First-principles data

| crystal | symmetry | functional | remark | computed band gap [eV] | observed |
|---|---|---|---|---|---|
| Zr3GeN2 | P63/mmc, no. 194 | HSE06 | - | 0.0 | - |
| Rb2AcUS4 | P2/m | HSE06 | - | 1.0 | - |
| LaTb3Cr4O12 | Pm | r2SCAN+U | 4f levels left out | 3.0 | - |
| Cs2W3O9(TeO3) | P63 | HSE06 | - | 4.1 | - |
| SrLa2AlO | P4/mmm | r2SCAN+rVV10 | - | 0.0 | - |
| CoTi(PO4)2 | P-1, no. 2 | r2SCAN+U | - | 2.6 | - |
| Ba3IrO6 | P4/mnc, no. 128 | HSE06 | - | 1.9 | - |
| Ag2PdF5 | Immm, no. 71 | HSE06 | - | 2.4 | - |
| NaTlSnF6 | P312 | r²SCAN | - | 4.8 | - |
| La2Pt3SnSi4 | P-4m2, no. 115 | HSE06 | - | 0.0 | - |
| K3DyY2O6 | C2/m, no. 12 | r²SCAN | 4f levels left out | 4.5 | - |
| SrIn2NpF8 | Pmmm, no. 47 | r²SCAN | - | 0.8 | - |
| Fe4NiPt4 | I4/mmm | HSE06 | - | 0.0 | - |
| Y2CuZn4Al3 | P-4m2, no. 115 | r²SCAN | - | 0.0 | - |
| Er2MgS4 | Fd-3m | HSE06 | 4f levels left out | 2.8 | Er2MgS4 (monoclinic): band gap 2.38 eV (single crystal) |
| Rb2KNpSe4 | P2/m | HSE06 | - | 0.8 | - |